{"compound": "gas-phase ion-pair formation e⁻ + PH2(NMe2) → PH(NMe2)⁺ + H⁻ + e⁻", "method": "ωB97M-V//ωB97X-D3(BJ)", "remark": "not checked against measurements", "thermodynamic threshold energy at 0 K [eV]": 9.01}
{"compound": "H/Si(111)", "system": "reaction GaCl3(g) + H* → GaCl2* + HCl(g) (exchange with a surface group; the two bonds swap partners) at a surface Si atom, in-plane supercell area 1.15 nm²", "method": "r2SCAN+rVV10", "remark": "not checked against measurements", "adsorption energy before reaction (negative if bound) [eV]": -0.56, "reaction energy with both reactants and products at infinite separation [eV]": 0.24, "E_rxn with the gaseous product still adsorbed, relative to the separated reactants [eV]": -0.10, "energy of desorption of the gaseous product [eV]": 0.34}
{"compound": "reaction Ru(chd)(CO)3* + O* → Ru(chd)(CO)2* + CO2* on Ru(0001) precovered with 5.0 O per nm²", "system": "1.59 nm² cell, chd: 1,3-cyclohexadiene", "method": "r2SCAN+rVV10//rev-vdW-DF2", "remark": "the same calculation in rev-vdW-DF2 missed its lab check on clean surfaces' barriers; the barrier may be too low, as DFT didn't follow the whole path; DFT didn't follow the whole path", "activation energy Ea (reference: reactants adsorbed separately) [eV]": 1.83}
{"compound": "adsorbate-free (111) surface of CoSi2 with Si/Co/Si as its top three atomic layers", "system": "surface Co atom (bonded to 7 Si, and to Si of the adsorbate; 0.4 Å below the adsorbate-free surface's top heavy atom) beside reacted SiMe2Cl2 (split into C2H6ClSi (on Co) and Cl (on Co and Si)), coverage 0.91 × 10¹⁴ cm⁻²", "method": "r2SCAN on r2SCAN+rVV10 geometries", "remark": "other products may be lower", "ground-state q_Bader(Co) [e]": -1.10, "Bader charge on core-ionised Co, counting the hole's positive charge [e]": -0.80}
{"compound": "reaction Ir(EtCp)(cod)* → Ir(cyclo[C(CHCH3)CHCHCHCH])(cod)* + H* on Ir(111) precovered with 0.6 (EtCp) per nm²", "system": "1.61 nm² cell, cod: 1,5-cyclooctadiene", "method": "harmonic transition-state theory on rev-vdW-DF2", "remark": "this method missed its lab check on clean surfaces' barriers; may be too fast, as any rise to the separated fragments isn't counted", "log10 k_fwd (s⁻¹) at 200 °C": 5.4, "log10 k_fwd (s⁻¹) at 300 °C": 6.7, "log10 k_fwd (s⁻¹) at 400 °C": 7.6}
{"compound": "single H adatom on bare rutile TiO2(110)", "method": "transition-state theory on PBEsol", "remark": "the same calculation in r2SCAN+rVV10 missed its lab check on barriers; depends on the slab's thickness; the prefactor is assumed, and may be tenfold off", "k_hop,2 per path, second-easiest direction (T = 25 °C) [s⁻¹]": 4.1e-22, "k_hop,2 per path, second-easiest direction (T = 100 °C) [s⁻¹]": 3.8e-15, "k_hop,2 per path, second-easiest direction (T = 250 °C) [s⁻¹]": 3.6e-07, "k_hop,2 per path, second-easiest direction (T = 400 °C) [s⁻¹]": 0.010}
{"compound": "zinc-blende GaAs", "space_group": "F-43m", "system": "Fe on Ga's site, neutral, 5 unpaired electrons, 1e20 defects/cm³", "method": "PBEsol (partly with r2SCAN force constants) + T-matrix and Boltzmann transport", "remark": "the same calculation in r2SCAN missed its lab check; leaves out scattering by the defect's spin or reorientation; the change in the bonds probably reaches beyond the atoms calculated", "mean inverse phonon lifetime at 0.5 THz from the defect mass difference alone [ns⁻¹]": 0.00054, "mean inverse phonon lifetime at 1 THz from the defect mass difference alone [ns⁻¹]": 0.011, "mean inverse phonon lifetime at 1.5 THz from the defect mass difference alone [ns⁻¹]": 0.10, "mean inverse phonon lifetime at 2 THz from the defect mass difference alone [ns⁻¹]": 0.80, "mean inverse phonon lifetime at 3 THz from the defect mass difference alone [ns⁻¹]": 2.4, "mean inverse phonon lifetime at 4 THz from the defect mass difference alone [ns⁻¹]": 0.35}
{"compound": "zinc-blende Si0.5Ge0.5", "system": "Si-site Cu, alloy with ordered site occupancies, energetically preferred defect structure taken separately for each charge", "method": "HSE", "remark": "not checked against measurements", "trace of the relaxation volume tensor for q = -2, EF at the VBM [Å³]": -0.2, "Ω_rel for q = -2 with EF at the conduction-band minimum [Å³]": 5.4, "min. slope of formation energy vs. (001) biaxial tensile strain across orientational variants of the defect, q = -2, EF = VBM [meV/%]": -71, "maximum dE_f/dε over defect orientations for biaxial tensile strain in the (001) plane, q = -2, EF at the VBM [meV/%]": 38, "lowest slope of formation energy vs. tensile strain among defect orientations, uniaxial stress along [110], charge -2, Fermi level at the valence band maximum [meV/%]": -34, "max. dE_f/dε over orientations (uniaxial stress ∥ [110], tensile ε > 0, q = -2, EF = E_VBM) [meV/%]": 18}